First-principles data

## OH-terminated α-cristobalite SiO2(101) with 4.9 OH nm⁻² as single silanols, reaction O-BCl2* + H2 → O-BHCl* + HCl (co-reactant's ligand exchange; following O-H* + BCl3 → O-BCl2* + HCl; the grafted B is bonded to one O of the surface), simulation box cross-sectional area: 1.63 nm2
HSE06-D3(BJ)//r2SCAN+rVV10 with a CCSD(T) cluster correction results
remark: r2SCAN+rVV10 missed its lab check on barriers
forward barrier from the adsorbed state: 1.84 eV
barrier height measured from the separated reactants: 1.76 eV
ΔE‡_rev (adsorbed products → TS): 1.59 eV
maximum rise in energy from any state to a later one on the full reaction and desorption profile: 1.84 eV